Crystal; Space group; Case; Functional; Remark; Result
gas-phase dissociative electron attachment e⁻ + PhCHO → C7H5O (SMILES O=[C]c1ccccc1) + H⁻; -; parent molecule: benzaldehyde; PBE0-D3(BJ)//ωB97X-D3(BJ); not checked against measurements; thermochemical threshold energy at 0 K 3.15 eV
AlH(N(CH3)2)* → AlH* + N(CH3)2* on the Al-terminated Al3Ti(110) surface; -; -; harmonic transition-state theory on RPBE//rev-vdW-DF2; -; "log10 of the forward rate constant in s⁻¹ (200 °C) 5.3; log10 of the forward rate constant in s⁻¹ (300 °C) 6.8; log10 of the forward rate constant in s⁻¹ (400 °C) 7.8; log10 of the backward rate constant in s⁻¹ (300 °C, per site at unit coverages) 8.9"
the Ir adatom on fcc Ir(311); -; ideal cut; r²SCAN + transition-state theory with r²SCAN vibrations; "this method missed its lab check; uses lower magnetic states in which it wasn't relaxed"; "log10 of the defect's own diffusion coefficient in cm²/s at 300 °C (along [0-11]) -11.4; log10 of the surface mass-transport diffusivity δD in cm³/s at 100 °C (along [0-11]) -31.1; log10 of the surface mass-transport diffusivity δD in cm³/s at 300 °C (along [0-11]) -23.9; log10 of the surface mass-transport diffusivity δD in cm³/s at 400 °C (along [0-11]) -21.9"
Si–N bond-breaking reaction of SiF3-N(SiH3)2 (a cluster representing silicon nitride) with HF and acetic acid in water; -; explicit solvation by 3 extra waters, 1 molar etchant in preassociated form, associative channel; ωB97M-V/C-PCM//B3LYP-D4; "this method missed its lab check; ωB97M-V's Si-N barriers are far below those from measured etch rates"; "Gibbs energy barrier at 25 °C (largest rise from the reactants or any minimum reached first, even off the path) 40.1 kJ/mol; log10 of the Eyring rate per bond in s⁻¹ (25 °C, 1 mol/L of preassociated etchant) 5.8"
cleavage of an isolated Al(PH3)⁺ ion into PH3⁺ and a neutral aluminum atom; -; -; ωB97M-V//ωB97X-D3(BJ); not checked against measurements; dissociation energy at 0 K 4.91 eV
bare Rh(111); -; "O atom (in CO; bonded to C; one of 2 alike) of reacted W(CO)6 (split into C4O4W (on Rh) and 2 × CO (on Rh)), coverage 1.01 per nm²"; RPBE ΔSCF on r²SCAN+rVV10 geometries; "its lab check passed, but had no case like this; other products may be lower"; core-level O 1s binding energy (from the Fermi level, calibrated to one measured line) 530.33 eV
monolayer MoSe2 on a polar monolayer of α-In2Se3-type Ga2Se3; -; 2×2 on √3×√3 cells, rotated by 30°, the polar layer strained to fit, the polar layer's dipole away from MoSe2, which lies on its sixfold side; r²SCAN+rVV10; not checked against measurements; "interlayer binding energy 15.62 meV/Å²; interlayer spacing between the facing atomic planes 3.500 Å; electrostatic potential step (vacuum above minus below) -1.225 V; electron transfer from the polar layer to MoSe2 -0.77 ×10¹² cm⁻²"
a-InGaZnO4 (cooling rate 3 K/ps); -; "Ga atom (neighbours O at 1.83, 1.84, 1.86 and 1.88 Å; nearest metal Zn at 2.99 Å; 3.95 Å from the defect) at an O vacancy (charge +1; the missing O was bonded to 2 Ga and 1 Zn; nearest metals Ga at 1.6 Å, Zn at 1.7 Å, Ga at 2.1 Å, Zn at 3.6 Å and Zn at 3.6 Å)"; r2SCAN; "not checked against measurements; a learned potential made the glass; this method's Ga and In couplings were 30 to 70% too small in two measured radicals; the isotropic part lacks core polarization; this form is never the stable one in HSE06"; "isotropic ⁶⁹Ga hyperfine coupling 39.0 MHz; principal ⁶⁹Ga hyperfine value (smallest in size) 36.3 MHz; principal ⁶⁹Ga hyperfine value (middle in size) 36.7 MHz; principal ⁶⁹Ga hyperfine value (largest in size) 44.1 MHz"
the gas-phase dissociative electron attachment e⁻ + SbH2(NMe2) → SbH2 + NMe2⁻; -; -; B2GP-PLYP-D3(BJ)//ωB97X-D3(BJ); not checked against measurements; thermochemical threshold energy at 0 K 1.60 eV
Al0.75Sc0.25N (wurtzite), Lu content 4.17% of cation sites; -; cell relaxed to zero stress, single Al34Sc12Lu2N48 SQS, all units switched together via the layered hexagonal phase; HSE06 on r²SCAN+rVV10 geometries; -; theoretical band gap (at the transition state) 3.0 eV
Mo(110), with half a layer of O in threefold hollows (2×1); -; "C atom (bonded to H, 2 C and Ru; one of 6 alike) of intact adsorbed (benzene)(1,3-cyclohexadiene)ruthenium, coverage 0.89 per nm²"; PBEsol ΔSCF on r²SCAN+rVV10 geometries; "its lab check passed, but had no case like this; partly dissociated, with a bond stretched by over 18%; at best metastable, as a reacted form is lower"; core-level C 1s binding energy (from the Fermi level, calibrated to one measured line) 284.35 eV
the reaction HI* + O* → OH* + I* on Ru(0001) precovered with 11.8 O per nm²; -; 1.02 nm² cell; r²SCAN+rVV10//rev-vdW-DF2; the same calculation in rev-vdW-DF2 missed its lab check on clean surfaces' barriers; "activation barrier from the separately adsorbed reactants 0.38 eV; reverse activation barrier from the separately adsorbed products 1.71 eV; energy of the transition state less that on the clean surface, both relative to the gas 1.78 eV"
hydroxyl-covered monoclinic HfO2(-111) with OH densities of 2.3 nm⁻² (terminal) and 2.3 nm⁻² (bridging); -; "surface O atom (bonded to H and 2 Hf; 0.3 Å below the adsorbate-free surface's top heavy atom) beside the adsorbed product of the step O-H* + SiMe3(NMe2) → O-SiMe3* + HNMe2, at a coverage of 0.76/nm²"; r²SCAN ΔSCF on r²SCAN+rVV10 geometries; "its lab check passed, but had no case like this; the product may have lower forms"; "core-level O 1s binding energy (from the vacuum level of the adsorbate-free surface, calibrated to one measured line) 536.28 eV; core-level O 1s binding-energy shift (relative to the substrate's own line) 1.08 eV; initial-state part of the O 1s shift (relative to the substrate's own line) 0.15 eV; final-state (screening) part of the O 1s shift (relative to the substrate's own line) 0.93 eV"
amorphous In-Ga-Zn oxide (In:Ga:Zn = 1:3:6); -; "O atom (bonded to 2 In, 1 Ga and 1 Zn; 3.44 Å from the defect) at an O vacancy (charge 0; the missing O was bonded to 1 In, 1 Ga and 1 Zn; nearest metals Ga at 1.7 Å, In at 1.8 Å, Zn at 2.5 Å, Zn at 3.3 Å and Zn at 3.5 Å)"; r2SCAN; "not checked against measurements; a learned potential made the glass; with the core hole its sign may differ"; "initial-state O 1s binding-energy shift (relative to its element's mean in the defect-free film) -0.15 eV; initial-state O 1s binding-energy shift (relative to the same atom without the defect) -0.21 eV"
a-SiO2 with an OH site density of 4.1 sites/nm²; -; "reaction O-[C4H12NSi]* + HfCp(OMe)3 → O-Hf(C5H5)(OMe)2* + [C4H12NSi]OMe (HfCp(OMe)3 = (cyclopentadienyl)trimethoxohafnium) at a full inhibitor layer of bis(dimethylamino)dimethylsilane (bound by SiMe2(NMe2)2 + H* → SiC4H12N* + C2H7N; 2.1 per nm²), cell footprint 1.45 nm²"; rev-vdW-DF2//r²SCAN+rVV10; "not checked against measurements; one patch of a glass that a learned potential made; the slab has a lower form"; reaction energy (from the separated reactants to the adsorbed products) 0.28 eV
a-InGaZnO (In:Ga:Zn = 4:1:1); -; O atom (bonded to 3 In at 2.13 to 2.20 Å), quenched, defect-free, sample ID 4; HSE06 on r²SCAN geometries; "such values missed their lab check; a learned potential made the glass"; quadrupole coupling C_Q of ¹⁷O 1.84 MHz
Pca2₁ Hf0.5Zr0.5O2 with Ca on 6.25% and Nb on 12.5% of the cation sites; -; fully relaxed at zero stress, one Hf13Zr13Nb4Ca2O64 special quasirandom structure, uniform switching path that exchanges the polar and spacer layers; r²SCAN+rVV10; not checked against measurements; "switching barrier 50.7 meV per formula unit; energy of the reversed state relative to the start, with the dopants left in place 5.2 meV per formula unit; spontaneous polarization (half the charge switched along c) 54.2 μC/cm²"
gas-phase dissociation SiF(NHMe)⁺ → Si(NHMe) + F⁺; -; -; ωB97M-V//ωB97X-D3(BJ); not checked against measurements; dissociation energy at 0 K 14.70 eV
gaseous WCl(OH); -; name: chloro(hydroxo)tungsten; ωB97M-V//ωB97X-D3(BJ); a ground state's spin is unsure; "change in the cation's energy on relaxing from the neutral's geometry -0.07 eV; change in the anion's energy on relaxing from the neutral's geometry -0.57 eV"
oxidation of the germanium model compound GeH2(GeH3)–GeH3 at its Ge–Ge bond by the ClO⁻ anion in water; -; 3 extra explicit waters, c(etchant) = 1 mol/L, oxidation in one step; ωB97M-V/C-PCM//B3LYP-D4; "this method missed its lab check; ωB97M-V's barriers for Ge and SiGe are far above those from measured etch rates"; "Gibbs energy barrier at 25 °C (largest rise from the reactants or any minimum reached first) 121.2 kJ/mol; log10 of the Eyring rate per bond in s⁻¹ (25 °C, 1 mol/L of etchant) -8.4"
bare AlN(10-10) following chlorine adsorption, 2.2 × 10¹⁴ cm⁻² Cl added; -; simulation cell with a 0.93 nm² cross-section parallel to the surface; r²SCAN+rVV10; -; number of broken back bonds in the cell 0.0
(100) face of bare copper; -; ordered monolayer of the sulfonic acid C12H26O3S (R-SO3H → RSO3* + ½ H2, R = dodecyl), packing density 4.51 molecules/nm², 2 per supercell; optB88-vdW on rev-vdW-DF2 geometries; "not checked against measurements; noisy by about 0.05 eV"; work function of the uncoated surface 4.85 eV
theta-NTa; P-6m2, no. 187; complex formed by a Ti-on-Ta substitution and a Ta vacancy defect, minimum-energy geometry along the jump path; PBEsol; not checked against measurements; "lowest principal value of the elastic dipole (positive if it expands the crystal) -28.7 eV; middle principal value of the elastic dipole (positive if it expands the crystal) -5.9 eV; highest principal value of the elastic dipole (positive if it expands the crystal) -5.2 eV"
the gas-phase ion-pair formation e⁻ + PH(tBu) → P(tBu)⁺ (rearranged) + H⁻ + e⁻; -; -; CCSD(T)//ωB97X-D3(BJ); not checked against measurements; thermochemical threshold energy at 0 K 9.84 eV